Simulation summary

revPBE0 gives BeHgMgTe3 [Imm2] a computed minimum direct band gap of 2.466 eV.

SevenNet-l3i5 (machine-learned potential) predicts that CaSc2Au3 [P4/mmm] has a bulk modulus K of 82 GPa.

HSE06 predicts that Cd2HgZn3O6 [P3m1] has a computed band gap of 0.56 eV.

r²SCAN+D3(BJ)-ATM predicts that RbScC2S6 [R-3] (remark: doubtful: it includes the strain energy of another functional's geometry) has an E_form of -0.63 eV per atom.